DFT results

Task: estimate the r2SCAN+U result for inverse weberite MnGaF₅·2H₂O.
Answer: bulk over shear modulus 2.05, longitudinal sound speed 5.68 km/s, transverse sound speed 3.09 km/s, mean sound speed 3.44 km/s, Debye temperature 471 K and minimum lattice thermal conductivity 1.4 W/(m K)

Q: What does r2SCAN+U give for NiVO4 (Imma)?
A: The bulk over shear modulus is 1.81, the longitudinal sound speed is 7.35 km/s, the transverse sound speed is 4.14 km/s, the mean sound speed is 4.61 km/s, the Debye temperature is 639 K and the minimum lattice thermal conductivity is 1.9 W/(m K).

Q: What does r2SCAN give for Zr₂Mn₅B₄ (Fmmm) (remark: metallic, and in good metals electrons carry most of the heat)?
A: The bulk over shear modulus is 1.61, the longitudinal sound speed is 6.74 km/s, the transverse sound speed is 3.93 km/s, the mean sound speed is 4.36 km/s, the Debye temperature is 575 K and the minimum lattice thermal conductivity is 1.6 W/(m K).

Q: What does r2SCAN give for MgZr2 (C2/m) (remark: metallic, and in good metals electrons carry most of the heat)?
A: The bulk over shear modulus is 1.86, the longitudinal sound speed is 4.99 km/s, the transverse sound speed is 2.79 km/s, the mean sound speed is 3.10 km/s, the Debye temperature is 326 K and the minimum lattice thermal conductivity is 0.73 W/(m K).

Q: What does r2SCAN give for Zn₂(O₂)(SeO₄)₂ (P2₁/c)?
A: The bulk over shear modulus is 2.01, the longitudinal sound speed is 3.14 km/s, the transverse sound speed is 1.72 km/s, the mean sound speed is 1.91 km/s, the Debye temperature is 233 K and the minimum lattice thermal conductivity is 0.61 W/(m K).

Q: What does r2SCAN give for Sr₆In₅Ga (Cmmm) (remark: metallic, and in good metals electrons carry most of the heat)?
A: The bulk over shear modulus is 1.57, the longitudinal sound speed is 3.41 km/s, the transverse sound speed is 2.00 km/s, the mean sound speed is 2.22 km/s, the Debye temperature is 207 K and the minimum lattice thermal conductivity is 0.40 W/(m K).

Task: estimate the r2SCAN+U result for Ni₂PtF₈ (C2/m).
Answer: bulk over shear modulus 2.65, longitudinal sound speed 4.63 km/s, transverse sound speed 2.32 km/s, mean sound speed 2.60 km/s, Debye temperature 341 K and minimum lattice thermal conductivity 1.0 W/(m K)

Q: What does r2SCAN give for La₂ZnSnS₅ (Cmc2₁)?
A: The bulk over shear modulus is 2.41, the longitudinal sound speed is 4.55 km/s, the transverse sound speed is 2.35 km/s, the mean sound speed is 2.63 km/s, the Debye temperature is 275 K and the minimum lattice thermal conductivity is 0.63 W/(m K).

Task: estimate the r2SCAN result for Sc₃Hf₅N₈ (R3̄m) (remark: metallic, and in good metals electrons carry most of the heat).
Answer: bulk over shear modulus 1.36, longitudinal sound speed 6.99 km/s, transverse sound speed 4.26 km/s, mean sound speed 4.71 km/s, Debye temperature 621 K and minimum lattice thermal conductivity 1.7 W/(m K)

Task: estimate the r2SCAN result for Al₂WO₆ (P4₂/mnm).
Answer: bulk over shear modulus 1.67, longitudinal sound speed 8.23 km/s, transverse sound speed 4.75 km/s, mean sound speed 5.27 km/s, Debye temperature 738 K and minimum lattice thermal conductivity 2.2 W/(m K)

Q: What does r2SCAN give for hexagonal Laves phase PrOs₂ (remark: metallic, and in good metals electrons carry most of the heat)?
A: The bulk over shear modulus is 5.86, the longitudinal sound speed is 4.05 km/s, the transverse sound speed is 1.51 km/s, the mean sound speed is 1.71 km/s, the Debye temperature is 191 K and the minimum lattice thermal conductivity is 0.55 W/(m K).

Q: What does r2SCAN+U give for GaVO₃ (Pnma)?
A: The bulk over shear modulus is 2.16, the longitudinal sound speed is 7.59 km/s, the transverse sound speed is 4.06 km/s, the mean sound speed is 4.54 km/s, the Debye temperature is 628 K and the minimum lattice thermal conductivity is 1.9 W/(m K).